Calculated properties

formula  space group  case  theory  result
Sn2GeSi2  C2/m  (100) surface, 10.4 Å film, hydrogen-capped  HSE06  computed smallest direct gap 0.625 eV
ordered In0.875Ga0.125Se  Cm  free-standing 2D crystal, 1L  HSE06+D3(BJ)  computed smallest direct gap 2.463 eV; hole mass (harmonic mean over directions) 3.955 m_e